Calculated properties

With HSE06 on r2SCAN geometries, we obtain for an O atom (bonded to 1 Ga and 2 Zn; 2.11 Å from the defect) at interstitial H (charge +1; as a hydroxyl; nearest metals Zn at 2.5 Å, Zn at 2.5 Å, In at 2.6 Å, Zn at 2.7 Å and Ga at 3.1 Å) in amorphous form of InGaZnO4 (remark: such values missed their lab check; a learned potential made the glass; includes a lasting rearrangement of the glass; the sign means little, as η is near 1) an oxygen-17 quadrupolar coupling C_Q of -3.60 MHz.